formula & system & theory & remark & result \\
\hline
Pca2₁ HfO$_2$ with Y on 12.5% and W on 6.25% of the cation sites & stress-free, one quasi-random Hf26Y4W2O64 cell & PBEsol & not checked against measurements & lattice constant a 5.265 Å; lattice constant b 5.050 Å; lattice constant c 5.073 Å \\
rock salt GaN with Li on 12.5% of the cation sites and Ti on 25% of the cation sites & stress-free, one quasi-random Ga30Ti12Li6N48 cell & r²SCAN+rVV10 & not checked against measurements & lattice constant a 4.226 Å \\
Pca2₁ Hf$_{0.5}$Zr$_{0.5}$O$_2$ with Sr on 3.12% and Ta on 6.25% of the cation sites & stress-free, one quasi-random Zr15Hf14Ta2SrO64 cell & r2SCAN & not checked against measurements & lattice constant a 5.277 Å; lattice constant b 5.058 Å; lattice constant c 5.089 Å \\
Ruddlesden-Popper Sr4Ti3O10 with 1 Ca for Sr in 2 formula units & stress-free, space group P1, the ideal Ruddlesden-Popper cell's axes a ≤ b & PBEsol & not checked against measurements & lattice constant a 3.885 Å; lattice constant b 3.890 Å; lattice constant c 27.779 Å; volume per formula unit 209.89 Å³; mean bond angle at the anions that join octahedra 172.5 degrees; largest deviation of a cell angle from 90° 0.2 degrees \\
planar-constrained hexagonal h-ZnO doped with Zr on 4.17% of cation sites and charge-balanced by 4.17% cation vacancies & stress-free, one quasi-random Zn44Zr2O48 cell & r²SCAN+rVV10 & not checked against measurements & lattice constant a 3.425 Å; lattice constant c 4.455 Å \\
polar o-Hf$_{0.5}$Zr$_{0.5}$O$_2$ with 6.25% of the cations replaced by Mg and 3.12% of the O sites left vacant as compensation & (111) film at -2% biaxial strain, one quasi-random Hf15Zr15Mg2O62 cell & r2SCAN & not checked against measurements & lattice constant a 5.204 Å; lattice constant b 5.032 Å; lattice constant c 5.052 Å \\
rock salt GaN with Fe on 4.17% of the cation sites & stress-free, one quasi-random Ga46Fe2N48 cell & PBEsol & not checked against measurements & lattice constant a 4.222 Å \\
zb-GaN:Li,Si with Li on 12.5% and Si on 25% of cation sites & stress-free, one quasi-random Ga30Si12Li6N48 cell & LDA & not checked against measurements & lattice constant a 4.371 Å \\
AlN, layered hexagonal, buckling suppressed by constraint, cation-site dopants Mg (8.33%) and Hf (8.33%) & clamped to the wurtzite phase's (0001) plane at +1% biaxial strain, one quasi-random Al40Mg4Hf4N48 cell & PBEsol & not checked against measurements & lattice constant a 3.212 Å; lattice constant c 4.414 Å \\
wurtzite ZnO with Ca on 25% of the cation sites & (0001) film at +2% biaxial strain, one quasi-random Zn36Ca12O48 cell & PBEsol & not checked against measurements & lattice constant a 3.432 Å; lattice constant c 5.085 Å \\
zb-GaN:Be,Si with Be on 16.7% and Si on 16.7% of cation sites & stress-free, one quasi-random Ga32Be8Si8N48 cell & LDA & not checked against measurements & lattice constant a 4.319 Å \\
NaCl-type Al$_{0.75}$Sc$_{0.25}$N with 4.17% Mg and 4.17% Zr substitution on the cation sublattice & stress-free, one quasi-random Al32Sc12Zr2Mg2N48 cell & LDA & not checked against measurements & lattice constant a 4.176 Å \\
zb-AlN:Sr,Sn with Sr on 12.5% and Sn on 12.5% of cation sites & stress-free, one quasi-random Al36Sr6Sn6N48 cell & PBEsol & not checked against measurements & lattice constant a 4.581 Å \\
rutile TiO2 with 1 In for Ti and 1 V for Ti in 16 formula units & lowest arrangement found, stress-free, space group Cm, the ideal rutile cell's axes a ≤ b & LDA & not checked against measurements & lattice constant a 4.573 Å; lattice constant b 4.573 Å; lattice constant c 2.934 Å; volume per formula unit 30.67 Å³; largest deviation of a cell angle from 90° 0.2 degrees \\
anatase TiO$_2$:Ga (2 Ga replacing Ti, 1 O vacancy, 24-formula-unit cell) & lowest arrangement found, stress-free, space group Pm, the ideal anatase cell's axes a ≤ b & LDA & not checked against measurements & lattice constant a 3.715 Å; lattice constant b 3.763 Å; lattice constant c 9.582 Å; volume per formula unit 33.49 Å³; largest deviation of a cell angle from 90° 0.3 degrees \\
NaCl-type ZnO with 25% Na and 25% Y substitution on the cation sublattice & stress-free, one quasi-random Zn24Na12Y12O48 cell & r²SCAN+rVV10 & not checked against measurements & lattice constant a 4.525 Å \\
wurtzite Zn0.67Mg0.33O with La on 4.17% of the cation sites and compensating vacancies on 2.08% of the cation sites & stress-free, one quasi-random Zn29Mg16La2O48 cell & r2SCAN & not checked against measurements & lattice constant a 3.292 Å; lattice constant c 5.139 Å \\
zb-GaN:Mg,Ta with Mg on 4.17% and Ta on 2.08% of cation sites & stress-free, one quasi-random Ga45Mg2TaN48 cell & PBEsol & not checked against measurements & lattice constant a 4.514 Å \\
(Al, Mo) co-doped rutile TiO$_2$ with 2 Al and 1 Mo on Ti sites in 16 formula units & lowest arrangement found, stress-free, space group Cm, the ideal rutile cell's axes a ≤ b & PBEsol & not checked against measurements & lattice constant a 4.583 Å; lattice constant b 4.583 Å; lattice constant c 2.927 Å; volume per formula unit 30.73 Å³; largest deviation of a cell angle from 90° 0.4 degrees \\
polar orthorhombic Hf$_{0.5}$Zr$_{0.5}$O$_2$ (space group Pca2_1) with 6.25% of the cations replaced by Sc and 3.12% of the anions replaced by Cl & stress-free, one quasi-random Hf15Zr15Sc2O62Cl2 cell & r2SCAN & not checked against measurements & lattice constant a 5.294 Å; lattice constant b 5.077 Å; lattice constant c 5.105 Å \\
Na and B co-doped wurtzite ZnO (25% and 25% of cation sites, respectively) & stress-free, one quasi-random Zn24Na12B12O48 cell & LDA & not checked against measurements & lattice constant a 3.139 Å; lattice constant c 5.080 Å \\
B1-phase GaN with Cr occupying 16.7% of cation sites & stress-free, one quasi-random Ga40Cr8N48 cell & LDA & not checked against measurements; an electronic state is unsure & lattice constant a 4.172 Å \\
polar orthorhombic (Pca21) Hf0.75Zr0.25O2 with Mg on 3.12% of the cation sites and compensating vacancies on 1.56% of the O sites & stress-free, one quasi-random Hf23Zr8MgO63 cell & PBEsol & not checked against measurements & lattice constant a 5.227 Å; lattice constant b 5.024 Å; lattice constant c 5.060 Å \\
Zn and Sn co-doped wurtzite GaN (25% and 25% of cation sites, respectively) & stress-free, one quasi-random Ga24Zn12Sn12N48 cell & LDA & not checked against measurements & lattice constant a 3.247 Å; lattice constant c 5.280 Å \\